HoCuP2 [P4/nmm, #129], (112) surface
functional: r²SCAN
remark: on (112), nearest to Ho and P
energy barrier for NH3 dissociation from the molecularly adsorbed state (r²SCAN): 1.21 eV
r2SCAN E_act for surface dissociation of NH3 (gas-phase initial state): 0.08 eV
dissociative chemisorption energy of NH3 with fragments on neighbouring sites at the r²SCAN level: -0.01 eV
NH3 dissociation TS energy (r2SCAN): 0.08 eV

Tm3Cu4Si4 [Immm, #71], (017) surface
functional: r²SCAN
remark: on (017), nearest to Cu and Tm
energy barrier for NH3 dissociation from the molecularly adsorbed state (r²SCAN): 0.88 eV
NH3 dissociation TS energy (r2SCAN): -0.28 eV

ThCuP2 [P4/nmm, #129], (102) surface
functional: r²SCAN
remark: on (102), nearest to P and Th
energy barrier for NH3 dissociation from the molecularly adsorbed state (r²SCAN): 0.51 eV
NH3 dissociation TS energy (r2SCAN): -0.57 eV
dissociative chemisorption energy of NH3 with fragments on neighbouring sites at the r²SCAN level: -1.94 eV